Calculated properties

crystal & system & method & remark & result \\
\hline
reaction Ru(cymene)(tmm)* → Ru(cymene)* + tmm* on Ru(0001) precovered with 1.9 tmm per nm² & 1.59 nm² cell, cymene: p-cymene, tmm: trimethylenemethane & harmonic transition-state theory on optB88-vdW//rev-vdW-DF2 & the same calculation in rev-vdW-DF2 missed its lab check on clean surfaces' barriers; only an estimate, as no saddle converged; may be too fast, as any rise to the separated fragments isn't counted & 200 °C forward rate constant, log10(k/s⁻¹) -5.6; 300 °C forward rate constant, log10(k/s⁻¹) -2.3; 400 °C forward rate constant, log10(k/s⁻¹) 0.1; log₁₀ of the reaction probability per gas-surface collision at 300 °C, without blocking by the layer -9.4 \\
BF$_3$* dissociation to BF$_2$* + F* at the (100) surface of rhodium & - & harmonic transition-state theory on RPBE//rev-vdW-DF2 & - & 200 °C forward rate constant, log10(k/s⁻¹) -0.4; 300 °C forward rate constant, log10(k/s⁻¹) 1.7; 400 °C forward rate constant, log10(k/s⁻¹) 3.1; log10 of the reverse reaction rate per site in s⁻¹ at unit coverages and 300 °C 9.8; log10 of the reaction probability per gas-surface collision at 300 °C -13.9 \\